- HF₂⁻-mediated Si–N bond breaking in the Si(NH₂)₂F-NHSiH₃ cluster model of silicon nitride in water, explicit solvation by 4 further H2O, 1 mol dm⁻³ etchant, by an associative mechanism: ωB97M-V/SMD//B3LYP-D4 (remark: this method missed its lab check) electronic energy of the product complex relative to the separated reactants -138.8 kJ/mol
- gas-phase reaction V(OH)4 → V(OH)3 + OH: ωB97M-V//PBE0-D3(BJ) (remark: not checked against measurements) bond dissociation enthalpy at 298 K 368.8 kJ/mol, Gibbs energy of reaction at 298 K and 1 bar 315 kJ/mol, Gibbs energy of reaction at 500 K and 1 bar 280 kJ/mol, Gibbs energy of reaction at 700 K and 1 bar 244 kJ/mol
- Mn at the (112̄3)[11̄00] symmetric tilt grain boundary of hcp Ru, 1 solute atom per 0.83 nm²: DFT (r2SCAN) (remark: not checked against measurements; the host has moments that may be an artifact) free-surface segregation energy from a substitutional site in bulk Ru (negative if bound) (solute at its most stable site on either fracture surface) -1.18 eV
- amorphous InGaZnO₄ (a-InGaZnO₄), H atom (of a hydroxyl; nearest O at 0.981 and 1.90 Å; its O has In at 2.14 Å (which has 6 O), Zn at 2.21 Å (6 O)) at interstitial H (charge +1; as a hydroxyl; nearest metals Zn at 2.5 Å, Zn at 2.5 Å, In at 2.6 Å, In at 2.8 Å and In at 3.1 Å): LAK on r²SCAN geometries (remark: such values missed their lab check, which had only other elements; a learned potential made the glass; includes a lasting rearrangement of the glass) quadrupole coupling C_Q of ²H 0.245 MHz, field-gradient asymmetry η 0.09
- copper (Cu) in Fm3̄m, foreign Mn atom on the (111) crystal face, unreconstructed stepped (332) surface, 11.7 Å wide terraces, close-packed B steps with triangular microfacets, one step-edge Cu replaced by Mn every 7.6 Å along the edge: RPBE on rescaled PBEsol geometries magnetic moment of Mn 4.1 μB
- Te + Hf system (two neutral atoms in free space), vs. Ecm, classical scattering on the repulsive part of V(r), lowest state found: scalar-relativistic PBE0 (remark: not checked against measurements) momentum-transfer cross section (at 100 eV) 5.73 Å², momentum-transfer cross section (at 300 eV) 3.66 Å², momentum-transfer cross section (at 1000 eV) 2.07 Å², momentum-transfer cross section (at 3000 eV) 1.16 Å²
- wurtzite AlN in P63mc, interstitial Si: DFT (r2SCAN) (remark: this charge state isn't settled) Bader charge of the Si atom (defect charge 0) -0.06 e
- α-cristobalite SiO2(101) with 4.9 single silanols per nm², C atom (in C4H10AlO; bonded to 3 H and Al) of the adsorbed product of the step O-H* + AlMe2(OiPr) → O-AlMe(OiPr)* + CH4, coverage 0.61 per nm²: PBEsol ΔSCF on r²SCAN+rVV10 geometries (remark: its lab check passed, but had no case like this; the product may have lower forms) core-level C 1s binding energy (from the vacuum level of the adsorbate-free surface, calibrated to one measured line) 289.13 eV
- zircon-type hafnium orthosilicate, Zn replacing Hf, most stable geometry for each charge state: hybrid DFT (HSE06) (remark: not checked against measurements) change in formation energy at a hydrostatic volume change of -1.5% (charge 0) 49 meV, change in formation energy at a hydrostatic volume change of +1.5% (charge 0) -89 meV, change in formation energy at -2% biaxial strain in the (001) plane (charge 0) -165 meV, change in formation energy at +2% biaxial strain in the (001) plane (charge 0) -112 meV, change in formation energy at -1% strain under uniaxial stress along [100] in the most favourable orientation (charge 0) -61 meV, change in formation energy at +1% strain under uniaxial stress along [100] in the most favourable orientation (charge 0) -44 meV
- the gas-phase dissociative electron attachment e⁻ + HfCl2(NEtMe) → HfCl(NEtMe) + Cl⁻: ωB97M-V//ωB97X-D3(BJ) (remark: not checked against measurements; the spin-orbit correction may lower a closed shell slightly too much) thermochemical threshold energy at 0 K 1.55 eV
- polar orthorhombic (Pca21) HfO2 with Al on 6.25% of the cation sites and compensating vacancies on 1.56% of the O sites, clamped to the polar phase's (001) plane at -3% biaxial strain, in its own lowest orientation, one quasi-random Hf30Al2O63 cell: HSE06 on r²SCAN+rVV10 geometries (remark: not checked against measurements) theoretical band gap (counting any defect levels) 5.36 eV
- (Zn, Si) co-doped layered hexagonal AlN with 8.33% Zn and 8.33% Si on the cation sites, layers held flat, zero external stress, random alloy modelled by one Al₄₀Zn₄Si₄N₄₈ SQS: r²SCAN+rVV10 (remark: not checked against measurements) energy relative to the wurtzite phase 257.3 meV per formula unit